First-principles data

compound & space group & case & functional & mean distance to the closest neighbouring atom [Å] & d_avg (S site to first-shell neighbours) [Å] \\
\hline
barium zirconium trisulfide (BaZrS3) & Pnma, #62 & at the lattice parameters of BaZrSe3 & r²SCAN & 2.713 & 2.633 \\